Formula	Symmetry	System	Theory	Ground-state partial charge on hafnium from Bader analysis [e]	Bader charge difference Δq of Hf (defective minus pristine crystal) [e]
monoclinic HfO2	P21/c	O vacancy neighboring C incorporated on the O sublattice, charge -2, on the O site with 4 Hf at 2.14 to 2.25 Å, atom: Hf with 5 O at 2.08 to 2.23 Å and 1 C at 2.12 Å, 2.1 Å from the defect	r²SCAN	2.30	-0.35